Relaxed structures from a DFT study of interstitial O near the interface of ZrO2/SiO2 on Si(001)

They can include metastable forms and reference structures, such as a clean host or a free molecule. Learned potentials proposed many of the starting structures, and made any amorphous part.

A periodic cell (H4O131Si122Zr33, charge -2), relaxed in HSE06:
290
Lattice="10.8885 0 0 0 10.8885 0 1.0815 -0.3679 38.1182" pbc="T T T"
O 3.051 8.214 0.034
O 2.907 2.698 0.266
Si 4.095 3.812 0.328
O 8.348 8.071 0.294
Si 9.495 9.22 0.275
Si 2.026 7.004 0.409
Si 1.65 1.69 0.478
Si 7.212 6.943 0.539
Si 4.134 9.346 0.483
Si 7.551 1.733 0.56
Si 9.207 3.527 0.674
Si 0.27 8.107 1.579
Si 2.863 0.011 1.681
Si 5.725 2.721 1.683
Si 8.52 10.861 1.738
Si 8.321 5.342 1.839
Si 3.064 5.421 1.752
Si 5.662 8.159 1.81
Si 0.135 2.713 1.907
Si 4.313 1.34 3.024
Si 9.807 6.755 3.031
Si 1.55 9.487 3.046
Si 1.595 4.12 3.109
Si 7.07 9.542 3.091
Si 9.806 1.246 3.234
Si 6.952 4.053 3.2
Si 4.361 6.761 3.176
Si 5.662 -0.011 4.432
Si 2.958 2.7 4.418
Si 2.933 8.148 4.433
Si 8.431 8.126 4.41
Si 8.377 2.663 4.482
Si 0.239 5.45 4.475
Si 0.276 10.791 4.539
Si 5.665 5.418 4.574
Si 1.629 1.333 5.827
Si 7.006 1.326 5.832
Si 9.759 4.052 5.814
Si 1.586 6.805 5.827
Si 7.079 6.794 5.842
Si 4.309 9.504 5.806
Si 9.755 9.456 5.845
Si 4.271 4.042 5.852
Si 2.972 -0.02 7.201
Si 8.382 -0.043 7.162
Si 0.236 2.688 7.174
Si 5.657 2.692 7.187
Si 2.926 5.433 7.182
Si 8.414 5.409 7.203
Si 0.225 8.118 7.212
Si 5.682 8.149 7.179
Si 9.736 1.324 8.523
Si 7.02 4.046 8.544
Si 1.577 4.075 8.54
Si 4.31 6.773 8.537
Si 1.588 9.493 8.543
Si 4.328 1.344 8.571
Si 9.761 6.766 8.584
Si 7.042 9.508 8.55
Si 11.074 -0.057 9.877
Si 5.706 -0.011 9.915
Si 2.967 2.746 9.89
Si 8.366 2.671 9.902
Si 5.663 5.408 9.904
Si 11.111 5.399 9.935
Si 2.964 8.145 9.903
Si 8.382 8.138 9.923
Si 1.569 1.345 11.131
Si 4.361 9.507 11.246
Si 7.036 1.326 11.335
Si 9.699 4.044 11.257
Si 4.331 4.072 11.321
Si 1.596 6.782 11.263
Si 7 6.778 11.267
Si 9.72 9.501 11.312
Si 2.973 0.052 12.461
Si 11.072 2.615 12.505
Si 8.344 5.423 12.627
Si 11.115 8.13 12.624
Si 8.338 -0.076 12.739
Si 5.688 2.699 12.711
Si 2.98 5.485 12.652
Si 5.689 8.149 12.667
Si 1.549 4.016 13.767
Si 1.671 9.562 13.795
Si 4.284 1.288 13.987
Si 9.776 1.281 13.994
Si 9.728 6.783 13.983
Si 7.016 4.095 14.091
Si 4.268 6.899 14.09
Si 7.007 9.441 14.188
Si 2.627 2.489 15.141
Si 10.943 5.154 15.117
Si 0.554 0.13 15.217
Si 8.72 2.931 15.263
Si 3.292 8.751 15.272
Si 5.109 10.37 15.272
Si 5.846 5.745 15.376
Si 8.24 7.824 15.52
O 1.556 1.351 15.581
O 9.855 4.044 15.682
O 7.06 6.741 15.825
H 0.855 5.783 16.186
O 2.996 3.222 16.526
O 8.168 2.186 16.596
O 11.255 10.243 16.638
H 5.4 -0.098 16.671
O 5.044 5.392 16.74
O 2.53 8.651 16.738
O 8.926 8.15 16.968
Si 1.343 9.367 17.627
O 6.432 3.579 17.873
O 10.005 5.965 17.927
Si 7.82 2.763 18.085
Si 2.498 3.351 18.073
O 1.005 4.023 18.112
Si 5.249 4.641 18.164
Si 9.799 7.545 18.229
O 11.26 8.243 18.248
O 9.166 3.569 18.517
O 3.774 4.175 18.674
Si 10.449 4.583 18.688
O 2.465 1.918 18.771
O 2.057 10.248 18.766
O 7.388 1.591 19.066
O 5.863 5.591 19.304
O 9.04 7.792 19.644
Si 2.038 0.687 19.738
O 6.48 10.177 20.018
O 11.407 0.917 20.193
O 10.663 4.939 20.217
Si 7.424 0.589 20.338
O 8.985 0.181 20.471
Si 6.27 5.286 20.853
O 2.984 0.593 21.024
O 7.729 4.699 21.14
Si 10.175 0.982 21.226
Si 9.214 8.079 21.252
Zr 5.884 8.898 21.39
O 9.811 2.524 21.521
O 5.184 4.24 21.474
O 6.227 6.766 21.506
O 10.386 9.062 21.579
O 7.015 1.249 21.737
Zr 9.656 4.448 21.828
O 3.156 5.807 21.752
O 4.03 8.301 21.893
O 7.82 8.625 21.988
O 9.353 6.685 22.123
O 2.813 3.183 22.309
Si 3.826 4.435 22.304
O 1.453 7.737 22.287
Si 2.93 7.247 22.448
O 10.534 0.392 22.699
O 5.292 10.364 22.677
Zr 3.165 1.109 22.984
O 11.211 4.703 23.167
Zr 11.491 9.338 23.239
Zr 7.54 6.691 23.3
O 2.494 10.024 23.399
Zr 6.528 0.908 23.655
O 4.92 2.055 23.666
O 1.466 1.789 23.836
O 3.801 4.689 23.934
O 8.801 4.906 23.896
O 6.416 5.116 23.858
O 8.465 2.036 24.112
O 3.306 7.278 24.102
O 5.834 7.687 24.064
Zr 4.374 9.257 24.227
Zr 1.805 3.813 24.262
Zr 10.404 1.449 24.574
Zr 10.402 6.079 24.641
O 11.405 7.891 24.735
O 8.65 7.459 24.779
Zr 7.493 3.677 25.025
O 6.175 10.179 24.981
O 10.732 10.426 25.019
O 3.705 0.451 25.149
Zr 5 6.013 25.07
O 1.37 5.548 25.347
O 11.052 3.162 25.504
O 6.565 1.73 25.633
O 2.757 3.061 25.998
O 5.615 4.129 25.953
Zr 2.072 7.329 26.038
Zr 4.633 2.314 26.117
O 3.672 8.823 26.081
O 6.663 6.283 26.417
O 9.8 6.02 26.519
O 3.701 6.137 26.644
O 8.479 9.693 26.557
Zr 8.264 7.56 26.825
O 1.403 0.833 26.913
O 9.821 1.312 26.934
O 8.035 3.718 26.913
Zr 6.677 10.546 26.9
Zr 10.401 10.15 27.039
Zr 2.963 10.534 26.968
O 1.365 9.087 27.055
Zr 1.095 2.777 27.357
O 4.763 0.684 27.466
O 6.391 8.738 27.731
Zr 6.544 4.835 27.926
O 1.374 6.578 27.925
O 9.999 8.104 27.915
O 5.156 3.153 28.133
O 7.348 0.988 28.298
O 10.426 3.909 28.272
Zr 8.907 2.42 28.371
O 2.413 3.869 28.48
O 8.189 6.102 28.507
Zr 10.188 5.957 28.594
Zr 3.238 5.839 28.693
O 5.298 6.124 28.989
O 2.596 10.268 29.01
Zr 1.184 8.499 29.111
O 10.716 10.298 29.069
O 3.253 7.818 29.164
Zr 5.696 1.669 29.378
O 1.018 1.962 29.484
O 7.353 3.404 29.486
Zr 5.494 8.199 29.499
O 5.321 10.449 29.754
O 3.818 1.586 30.15
O 11.083 7.06 30.187
O 9.34 1.822 30.279
Zr 2.456 3.06 30.37
O 7.157 8.124 30.506
O 2.9 5.167 30.558
Zr 10.987 0.533 30.675
Zr 3.525 10.408 30.702
O 1.205 9.366 31.049
O 9.634 4.536 31.059
O 4.555 8.669 31.309
O 5.949 2.448 31.437
Zr 8 3.281 31.452
O 1.998 0.915 31.816
O 1.191 3.702 31.92
Si 7.695 8.435 31.986
O 3.67 3.489 32.221
Si 10.7 4.486 32.239
Zr 11.191 7.923 32.216
O 9.208 7.96 32.169
O 7.112 4.928 32.263
O 9.986 0.047 32.373
O 7.524 10.007 32.37
O 2.493 7.269 32.493
O 8.037 1.766 32.737
Si 4.922 2.617 32.683
Zr 2.633 5.254 32.651
O 11.319 5.883 32.753
Si 8.514 0.255 33.002
O 6.66 7.616 33.007
O 4.274 1.187 33.126
O 3.175 9.898 33.065
Si 2.764 0.546 33.215
O 4.815 6.019 33.187
Zr 4.113 8.06 33.216
Si 6.462 5.974 33.276
O 10.003 3.639 33.453
O 5.513 3.297 34.061
O 11.158 8.673 34.101
O 1.921 0.906 34.517
O 8.334 0.083 34.643
O 2.48 5.216 34.631
O 7.248 5.787 34.714
Si 10.108 3.463 35.063
O 3.458 7.635 35.116
O 8.938 2.462 35.531
O 11.622 2.957 35.508
O 9.272 7.432 35.481
Si 10.77 8.101 35.533
O 3.591 2.512 35.625
Si 5.212 2.769 35.571
Si 2.477 6.463 35.648
Si 7.926 1.212 35.715
O 6.318 1.563 35.723
Si 2.045 1.98 35.712
O 9.654 4.888 35.679
Si 8.495 6.034 35.712
O 11.85 6.975 35.95
O 10.809 9.174 36.81
O 5.522 3.741 36.863
O 1.968 1.202 37.147
O 2.868 5.866 37.132
O 8.232 0.708 37.231
O 7.823 6.025 37.206
H 5.865 9.554 37.397
H 10.813 3.624 37.502

A periodic cell (H4O131Si122Zr33, charge -1, net moment 1 μB), relaxed in HSE06:
290
Lattice="10.8885 0 0 0 10.8885 0 1.0815 -0.3679 38.1182" pbc="T T T"
O 3.053 8.211 0.045
O 2.906 2.704 0.295
Si 4.095 3.814 0.313
O 8.352 8.074 0.323
Si 9.496 9.219 0.259
Si 2.028 6.999 0.391
Si 1.651 1.69 0.47
Si 7.557 1.734 0.541
Si 7.215 6.94 0.528
Si 4.139 9.347 0.469
Si 9.215 3.53 0.661
Si 0.273 8.106 1.587
Si 2.869 0.01 1.683
Si 5.73 2.721 1.687
Si 8.52 10.863 1.742
Si 8.327 5.338 1.841
Si 3.064 5.42 1.76
Si 5.664 8.161 1.809
Si 0.133 2.713 1.911
Si 4.316 1.341 3.019
Si 9.808 6.754 3.026
Si 1.553 9.489 3.043
Si 1.596 4.117 3.104
Si 7.073 9.54 3.085
Si 9.805 1.248 3.234
Si 6.955 4.054 3.199
Si 4.362 6.765 3.172
Si 5.666 -0.009 4.436
Si 2.961 2.699 4.425
Si 8.432 8.125 4.417
Si 2.934 8.151 4.441
Si 8.378 2.665 4.492
Si 0.239 5.448 4.481
Si 0.277 10.791 4.544
Si 5.664 5.419 4.578
Si 1.628 1.333 5.828
Si 7.007 1.326 5.834
Si 9.76 4.053 5.818
Si 1.587 6.804 5.827
Si 7.078 6.794 5.842
Si 4.312 9.507 5.806
Si 9.757 9.455 5.845
Si 4.273 4.043 5.852
Si 2.973 -0.019 7.208
Si 8.384 -0.043 7.17
Si 0.237 2.688 7.183
Si 5.658 2.692 7.195
Si 2.928 5.432 7.189
Si 8.414 5.41 7.21
Si 0.225 8.117 7.219
Si 5.683 8.15 7.186
Si 9.736 1.325 8.527
Si 7.021 4.046 8.548
Si 1.578 4.075 8.544
Si 4.311 6.774 8.54
Si 1.589 9.494 8.545
Si 4.327 1.345 8.574
Si 9.76 6.767 8.587
Si 7.043 9.508 8.554
Si 11.075 -0.057 9.885
Si 5.706 -0.009 9.922
Si 2.967 2.747 9.899
Si 8.367 2.671 9.912
Si 5.664 5.409 9.913
Si 11.111 5.4 9.942
Si 2.965 8.147 9.911
Si 8.383 8.137 9.932
Si 1.57 1.345 11.136
Si 4.362 9.507 11.249
Si 7.036 1.326 11.341
Si 9.7 4.046 11.261
Si 4.332 4.072 11.326
Si 1.597 6.784 11.265
Si 7.001 6.778 11.273
Si 9.72 9.501 11.316
Si 2.974 0.053 12.473
Si 11.072 2.615 12.515
Si 8.345 5.423 12.641
Si 11.115 8.128 12.632
Si 8.338 -0.076 12.747
Si 5.69 2.7 12.721
Si 2.98 5.487 12.659
Si 5.69 8.151 12.677
Si 1.548 4.02 13.77
Si 1.672 9.558 13.797
Si 4.286 1.289 13.994
Si 9.777 1.279 13.997
Si 9.731 6.783 13.99
Si 7.017 4.094 14.099
Si 4.267 6.902 14.092
Si 7.007 9.442 14.194
Si 2.626 2.494 15.149
Si 10.948 5.156 15.132
Si 0.555 0.126 15.228
Si 8.722 2.926 15.277
Si 3.292 8.752 15.284
Si 5.112 10.373 15.286
Si 5.842 5.746 15.389
Si 8.243 7.825 15.532
O 1.554 1.352 15.569
O 9.859 4.04 15.676
O 7.061 6.742 15.817
H 0.865 5.784 16.195
O 2.99 3.23 16.527
O 8.17 2.177 16.601
O 11.26 10.237 16.641
H 5.409 -0.094 16.681
O 5.032 5.402 16.743
O 2.527 8.645 16.74
O 8.93 8.153 16.97
Si 1.345 9.363 17.641
O 6.437 3.592 17.842
O 10.004 5.963 17.915
Si 7.815 2.768 18.091
Si 2.494 3.353 18.081
O 1.004 4.027 18.11
Si 5.25 4.642 18.168
Si 9.799 7.54 18.239
O 11.26 8.238 18.25
O 9.166 3.57 18.507
O 3.777 4.17 18.673
Si 10.446 4.586 18.693
O 2.46 1.912 18.759
O 2.067 10.246 18.765
O 7.364 1.606 19.072
O 5.867 5.59 19.302
O 9.034 7.787 19.643
Si 2.043 0.686 19.742
O 6.479 10.179 20.01
O 11.41 0.908 20.189
O 10.658 4.952 20.216
Si 7.42 0.591 20.337
O 8.985 0.192 20.448
Si 6.272 5.286 20.855
O 2.994 0.598 21.019
O 7.729 4.692 21.129
Si 10.173 0.983 21.218
Si 9.21 8.081 21.254
Zr 5.883 8.902 21.389
O 9.817 2.529 21.505
O 5.182 4.242 21.47
O 6.233 6.768 21.502
O 10.383 9.066 21.567
O 7.021 1.245 21.739
O 3.153 5.807 21.746
Zr 9.652 4.448 21.832
O 4.03 8.3 21.886
O 7.819 8.632 21.988
O 9.348 6.687 22.122
O 2.813 3.183 22.305
Si 3.825 4.437 22.301
O 1.451 7.741 22.276
Si 2.927 7.248 22.441
O 10.525 0.394 22.692
O 5.29 10.366 22.675
Zr 3.164 1.113 22.985
O 11.21 4.706 23.164
Zr 11.488 9.341 23.231
Zr 7.537 6.697 23.305
O 2.491 10.026 23.391
Zr 6.528 0.908 23.657
O 4.921 2.057 23.667
O 1.462 1.792 23.83
O 3.799 4.691 23.931
O 8.799 4.908 23.892
O 6.413 5.118 23.855
O 8.463 2.042 24.106
O 3.302 7.28 24.096
O 5.83 7.689 24.061
Zr 4.37 9.258 24.222
Zr 1.802 3.815 24.259
Zr 10.401 1.451 24.57
Zr 10.4 6.08 24.639
O 11.403 7.891 24.726
O 8.649 7.462 24.78
Zr 7.49 3.679 25.022
O 6.169 10.18 24.979
O 10.727 10.426 25.012
O 3.698 0.454 25.141
Zr 4.997 6.014 25.068
O 1.367 5.55 25.346
O 11.049 3.164 25.5
O 6.565 1.73 25.633
O 2.754 3.062 25.995
O 5.612 4.129 25.95
Zr 2.07 7.333 26.03
Zr 4.632 2.315 26.109
O 3.669 8.827 26.076
O 6.662 6.281 26.413
O 9.798 6.019 26.517
O 3.699 6.141 26.642
O 8.475 9.694 26.552
Zr 8.259 7.562 26.824
O 1.394 0.837 26.906
O 9.814 1.313 26.928
O 8.032 3.717 26.912
Zr 6.672 10.542 26.898
O 1.359 9.089 27.045
Zr 10.395 10.151 27.031
Zr 2.956 10.538 26.958
Zr 1.092 2.781 27.35
O 4.757 0.685 27.459
O 6.395 8.73 27.727
Zr 6.539 4.835 27.924
O 1.374 6.584 27.924
O 9.996 8.104 27.911
O 5.15 3.151 28.132
O 7.343 0.983 28.298
O 10.421 3.908 28.271
Zr 8.901 2.418 28.363
O 2.412 3.873 28.479
O 8.186 6.101 28.506
Zr 10.184 5.955 28.584
Zr 3.234 5.845 28.689
O 5.293 6.123 28.987
O 2.579 10.275 28.998
Zr 1.179 8.501 29.1
O 10.71 10.297 29.066
O 3.254 7.827 29.169
Zr 5.688 1.663 29.369
O 1.017 1.963 29.484
O 7.347 3.401 29.483
Zr 5.495 8.199 29.495
O 5.306 10.434 29.737
O 3.814 1.576 30.154
O 11.078 7.062 30.186
O 9.334 1.82 30.277
Zr 2.457 3.059 30.362
O 7.158 8.125 30.506
O 2.895 5.171 30.558
Zr 10.983 0.535 30.666
Zr 3.509 10.394 30.687
O 1.215 9.362 31.043
O 9.632 4.526 31.069
O 4.557 8.666 31.315
O 5.952 2.431 31.435
Zr 7.999 3.272 31.442
O 1.997 0.906 31.817
O 1.196 3.696 31.92
Si 7.696 8.434 31.985
O 3.676 3.49 32.213
Si 10.704 4.48 32.241
Zr 11.192 7.916 32.196
O 9.209 7.959 32.175
O 7.11 4.919 32.263
O 9.989 0.042 32.37
O 7.523 10.005 32.374
O 2.494 7.267 32.498
Zr 2.636 5.253 32.639
O 8.043 1.767 32.748
Si 4.922 2.61 32.675
O 11.321 5.879 32.751
Si 8.518 0.252 32.996
O 6.663 7.611 33.008
O 4.27 1.192 33.143
O 3.178 9.893 33.08
Si 2.765 0.541 33.212
O 4.815 6.015 33.191
Zr 4.118 8.06 33.209
Si 6.461 5.969 33.269
O 10.018 3.635 33.464
O 5.514 3.294 34.057
O 11.166 8.665 34.097
O 1.92 0.908 34.517
O 8.341 0.077 34.643
O 2.474 5.206 34.632
O 7.25 5.781 34.712
Si 10.115 3.461 35.066
O 3.466 7.629 35.128
O 11.625 2.957 35.531
O 9.277 7.427 35.492
Si 10.778 8.091 35.52
O 3.596 2.507 35.645
O 8.949 2.458 35.551
Si 5.215 2.763 35.558
Si 2.479 6.458 35.635
Si 7.932 1.21 35.704
O 6.324 1.564 35.731
Si 2.048 1.979 35.705
O 9.656 4.881 35.694
Si 8.499 6.029 35.701
O 11.857 6.975 35.967
O 10.808 9.171 36.806
O 5.524 3.739 36.86
O 1.971 1.199 37.149
O 2.87 5.854 37.13
O 8.229 0.699 37.23
O 7.825 6.025 37.204
H 5.865 9.553 37.381
H 10.837 3.642 37.503
